Calculated properties

[ωB97M-V//ωB97X-D3(BJ)] vapor-phase conversion of MoO2I2 and SiH2Cl2 into MoO2ClI and SiH2ClI by exchange of ligands (remark: not checked against measurements): activation enthalpy at 298 K (from separated reactants, singlet path) = 104.4 kJ/mol
[ωB97M-V/C-PCM//B3LYP-D4] cleavage of the Si–O bond by aqueous F⁻ in the Si(OH)F2-OSiH3 cluster model of SiO2, with 6 extra explicit water molecules and 1 M etchant, via an associative route (remark: this method missed its lab check; the change with temperature is unreliable): log10 of the Eyring rate per bond in s⁻¹ (80 °C, 1 mol/L of etchant) = 4.3
[rev-vdW-DF2] SiF(CH3)3 on Ru(0001) (remark: this method missed its lab check): adsorption energy (negative if bound) = -0.47 eV, formation energy (against CH4(g), SiH4(g), HF(g) and H2(g)) = -1.17 eV
[r2SCAN+rVV10] a 6-atom Ta cluster on bare TiN(111), ending in Ti, lowest form found, unreacted with the surface (remark: this method missed its lab check; a larger cell may hold a lower, longer shape; the slab's magnetism may be an artefact): energy per atom relative to the bulk metal = 1.02 eV, binding energy per atom against free atoms (positive if bound) = 7.28 eV, energy to split into adsorbed clusters of 4 and 2 atoms = 1.79 eV, energy to split into adsorbed clusters of 3 and 3 atoms = 1.89 eV
[rev-vdW-DF2] H2 on N(CH3)2-precovered Mo(110) (2.7 N(CH3)2/nm²), slab cell with a surface area of 1.12 nm² (remark: this method missed its lab check on clean surfaces; an adsorbed state may be short-lived): adsorption energy (negative if bound) = -0.40 eV
[rev-vdW-DF2] elementary step SiHBr2* + * → SiBr2* + H* on tetragonal MoSi2(112) with Si termination (remark: not checked against measurements): reaction energy (each species adsorbed separately) = -0.29 eV
[r2SCAN-D4//ωB97X-D3(BJ)] gas-phase electron-impact dissociative ionization e + TaO2Cl → TaOCl⁺ + O + 2e (remark: not checked against measurements): thermochemical threshold energy at 0 K = 14.95 eV
[r2SCAN+rVV10] β-Si3N4(0001) with 6.0 NH2 and 6.0 NH per nm², band of the rock of NH2 bonded to Si (2 modes per cell) at the reacting site before the step N-H* + SiMe3Cl → N-SiMe3* + HCl, 1.5 nm² cell (remark: such values missed their lab check in r2SCAN+rVV10): harmonic wavenumber (intensity-weighted mean) = 875 cm-1, harmonic wavenumber with D in place of H = 694 cm-1
[HSE06 (relaxed in HSE06)] interstitial O in amorphous In-Ga-Zn oxide (In:Ga:Zn = 4:1:1), at a site where it rests at charge 0 as a peroxide ion, with O bonded to In at 2.22 Å, In at 2.30 Å, In at 2.30 Å, and O bonded to In at 2.16 Å, In at 2.17 Å, Fermi level at the conduction band minimum, against ½O2 (remark: a learned potential made the glass; not checked against measurements, and a related check on crystals missed; one site in one model; includes a lasting rearrangement of the glass): formation energy (charge 0) = 0.59 eV, formation energy (charge -1) = 0.49 eV, formation energy (charge -2) = -0.60 eV
[rev-vdW-DF2] SiF2I_ads → SiF2_ads + I_ads on silicon-terminated CoSi2(111): Si-I distance in the transition state (breaking bond) = 2.72 Å, magnitude of the transition state's imaginary frequency (rigid slab) = 21 cm-1, net Bader charge on the adsorbate in the transition state = -0.08 e, zero-point correction to the forward barrier = -0.01 eV
[r2SCAN meta-GGA] MoP (space group P-6m2), free-standing [10-10] NW (diameter 1.2 nm), 44 atoms per unit cell, composition Mo22P22 (remark: this method missed its lab check on elements' work functions; magnetic here, unlike the bulk, perhaps spuriously): work function = 4.39 eV
[PBE0-D3(BJ)//ωB97X-D3(BJ)] the gas-phase reaction SiCl3(CH2CH2CH3) + B(OH)(OSiH3)2 → SiCl2(CH2CH2CH3)(OB(OSiH3)2) + HCl, second reactant: a molecular model of boron's hydroxyl; surface modeled: silica (remark: not checked against measurements; part of the path wasn't followed, so the barrier may be higher): activation enthalpy at 298 K (from separated reactants, singlet path) = 89.1 kJ/mol
[r2SCAN meta-GGA] InGaZnO4 in a low-density amorphous state at 5.53 g/cm³, O atom (bonded to 1 In, 1 Ga and 1 Zn; 3.86 Å from the defect) at an O vacancy (charge +2; the missing O was bonded to 1 In, 1 Ga and 1 Zn; nearest metals Zn at 2.4 Å, In at 2.5 Å, Ga at 2.7 Å, Zn at 3.0 Å and In at 3.2 Å) (remark: such values missed their lab check; a learned potential made the glass): quadrupole coupling C_Q of ¹⁷O = 4.81 MHz, field-gradient asymmetry η = 0.72
[PBE0-D3(BJ)//ωB97X-D3(BJ)] gas-phase ion-pair formation e⁻ + GeCl3(dmp) → GeCl2(dmp)⁺ + Cl⁻ + e⁻, dmp: 3-dimethylaminopropyl (remark: not checked against measurements): thermochemical threshold energy at 0 K = 5.54 eV
[r2SCAN+rVV10] (2×1)-reconstructed Si(100) surface with each dimer capped by one OH and one H and all OH on the same side of the row, gain peak (mostly the bend of OH bonded to Si) in the infrared difference spectrum (after less before, reacting groups only, field normal to the surface, 20 cm-1 line width) of the step O-H* + Hf(NEtMe)4 → O-Hf(NEtMe)3* + HNEtMe, 1.2 nm² per periodic cell (remark: the product may have lower forms): harmonic wavenumber = 1091 cm-1
[r2SCAN+rVV10//rev-vdW-DF2] dissociation of H from adsorbed SiHOC(CH3)(CHC(CH3)(O)), leaving SiOC(CH3)(CHC(CH3)(O))* with H* also adsorbed, at Ir(211) (remark: not checked against measurements): reaction energy (each species adsorbed separately) = -1.35 eV
[LC-ωPBE-D3(BJ)/SMD//B3LYP-D4] the aqueous cleavage of the Si-N bond of Si(OH)3-NHSi(CH3)3 (a cluster model of SiCN) by water, 3 further explicit waters, in pure water, associative path (remark: this method missed its lab check; the change with temperature is unreliable; ωB97M-V's Si-N barriers are far below those from measured etch rates): log10 of the Eyring rate per bond in s⁻¹ (80 °C, in pure water) = -0.8, log10 of the Eyring rate per bond in s⁻¹ (160 °C, in pure water) = -0.1
[RPBE at r2SCAN's lattice] monoclinic HfO2, nearest-neighbor Cu(i)–C(O) pair, defect charge 0, O site with CN = 4, C1 point symmetry: bond length C-Cu (at the defect) = 1.871 Å
[DFT-LDA] wurtzite Al0.83Sc0.17N alloyed with Ga at 50% of the cation sites, fully relaxed, single Ga24Al16Sc8N48 SQS, single domain (remark: not checked against measurements): piezoelectric constant e33 = 1.50 C/m², piezoelectric constant e31 = -0.60 C/m², piezoelectric constant e15 = -0.33 C/m², piezoelectric constant e31,f of a clamped film = -1.21 C/m²
[r2SCAN+rVV10 on rescaled rev-vdW-DF2 geometries] Pt in place of one Ti atom 2.2 Å below the Ti(0001) surface (remark: the same calculation in rev-vdW-DF2 missed its lab check on pure metals; magnetic, but relaxed without spin): substitution energy (Pt taken from solid Pt, Ti returned to solid Ti) = -1.67 eV, segregation energy (from the like site 4.5 Å deep, negative if this site is favored) = 0.24 eV
[RPBE//rev-vdW-DF2] reaction Rh(acac)(cod)* + O* → Rh(acac)* + cyclo[CH(O)CH2CH2CHCHCH2CH2CH]* on Rh(211), acac: acetylacetonate, cod: 1,5-cyclooctadiene (remark: the saddle is only one stage's, and another may be higher; a much lower path may exist; DFT didn't follow the whole path): activation barrier from the separately adsorbed reactants = 3.57 eV
[PBEsol ΔSCF on r2SCAN+rVV10 geometries] hydroxylated (0001) surface of α-Al2O3 with a bridging OH density of 15.3 nm⁻², C atom (bonded to 3 H and Ga) of intact adsorbed GaMe, surface coverage 0.73 nm⁻² (remark: its lab check passed, but had no case like this): core-level C 1s binding energy (from the vacuum level of the adsorbate-free surface, calibrated to one measured line) = 287.85 eV
[rev-vdW-DF2 on r2SCAN+rVV10 geometries] PSG with a 1:8 P:Si atomic ratio (modeled as Si32P4O74), reaction P-O + NH3 → P-NH2 + H-O of one molecule with one P-O bond, at a representative 1.56 Å P–O bond, attacked P coordinated by 4 O, leaving O by 1 P and 1 Si, P–O–Si angle 143° (remark: not checked against measurements; the glass is a bond-switching model; other bonds change too): energy of the molecule beside the bond before it reacts (relative to the free gas and the empty glass) = -0.57 eV
[r2SCAN+rVV10] NbCl5 adsorbed on bare W(110), coverage 0.88 per nm², intact (remark: this method missed its lab check; at best metastable, as a reacted form is lower in r2SCAN+rVV10): adsorption energy (negative if bound) = -4.89 eV
[r2SCAN ΔSCF] C (space group Fd-3m), Si on C's site next to a vacancy of C, charge -2, atom: C with 3 C at 1.51 to 1.55 Å and 1 Si at 1.96 Å, 2.0 Å from the defect (remark: such values missed their lab check): core-level C 1s binding-energy shift (relative to the perfect crystal) = -3.45 eV, initial-state part of the C 1s shift (relative to the perfect crystal) = -3.38 eV, final-state (screening) part of the C 1s shift (relative to the perfect crystal) = -0.07 eV
[ωB97M-V//ωB97X-D3(BJ)] gas-phase dissociative ionization e⁻ + ZnMeI → ZnI + CH3⁺ + 2 e⁻ (remark: not checked against measurements): thermochemical threshold energy at 0 K = 12.82 eV
[r2SCAN ΔSCF] zinc-blende Si0.5Ge0.5, Se(Si) defect, an ordered alloy, charge 0, atom: Si with 4 Ge at 2.38 to 2.40 Å, 3.9 Å from the defect (remark: such values missed their lab check; one k-point can split like atoms by about 0.3 eV; the frozen core may make Si's shifts 10 to 20% too large): core-level Si 2p binding-energy shift (relative to the perfect crystal) = 0.08 eV, initial-state part of the Si 2p shift (relative to the perfect crystal) = 0.09 eV, final-state (screening) part of the Si 2p shift (relative to the perfect crystal) = -0.01 eV
[RPBE//r2SCAN+rVV10] hydroxylated α-cristobalite SiO2(101) (4.9 OH/nm², single silanols), etch step (*O)3Si(CF3) + HF(g) + H2O(g) → (*O)2SiF(CF3) + *OH + H2O(g) (HF breaking the Si-O back bond, with H2O as the proton's relay), A_cell = 1.63 nm² (remark: not checked against measurements): co-adsorption energy of both molecules before reaction (negative if bound) = -0.79 eV, reaction energy (from the separated reactants to the separated products) = 1.50 eV, reaction energy (from the separated reactants to the separated products, at the best site found) = -0.11 eV
[r2SCAN meta-GGA] cubic (B1) Al0.67Sc0.33N with 12.5% Be on the cation sublattice and 4.17% compensating vacancies on the N sublattice, 0 GPa, Al26Sc16Be6N46 quasirandom supercell, single configuration (remark: the same calculation in r2SCAN+rVV10 missed its lab check): energy relative to the wurtzite phase = 118.1 meV per formula unit
[DD-r2SCAN] MgO (space group Fm-3m), nearest-neighbor Vac(O)–Na(Mg) pair, ground-state structure at each charge state q (remark: the supercell may bias an open shell's anisotropy; not checked against measurements): slope of the formation energy with tensile biaxial strain in the (001) plane (charge 0, minimum over orientations) = -133 meV/%, slope of the formation energy with tensile biaxial strain in the (001) plane (charge 0, maximum over orientations) = -71 meV/%, slope of the formation energy with tensile strain under uniaxial stress along [110] (charge 0, minimum over orientations) = -62 meV/%, slope of the formation energy with tensile strain under uniaxial stress along [110] (charge 0, maximum over orientations) = -33 meV/%
[r2SCAN meta-GGA] wurtzite BeO (space group P63mc), Cu on Be's site next to a vacancy of Be, in the lowest form on its migration path (remark: a rival form or path lies close; the supercell may bias an open shell's anisotropy; not checked against measurements): lowest principal value of the elastic dipole (positive if it expands the crystal) (charge -2, Fermi level at the valence band top) = 6.8 eV, middle principal value of the elastic dipole (positive if it expands the crystal) (charge -2, Fermi level at the valence band top) = 22.6 eV, highest principal value of the elastic dipole (positive if it expands the crystal) (charge -2, Fermi level at the valence band top) = 24.7 eV
[RPBE + transition-state theory with a kT/h prefactor] threefold-coordinated Si atom bonded to two N and one O, close to the Si4O5N2/Si(001) interface, 1.9 Å into the amorphous Si4O5N2 from interface 1, total charge 0, reaction: Si• + H2 → Si-H + H (remark: one path at one site in one model; not checked against measurements): log10 of the zero-point-corrected forward rate per second (at 125 °C) = 4.3, log10 of the zero-point-corrected forward rate per second (at 400 °C) = 8.1